Calculations on MnV5(PO4)6 [P1] with r2SCAN+U yield a spontaneous magnetization of 0.27 T.
With r2SCAN, we obtain for MnRh2Ir5 [I4/mmm] a spontaneous magnetization of 0.21 T and a spin polarization ratio at the Fermi level of 14 %.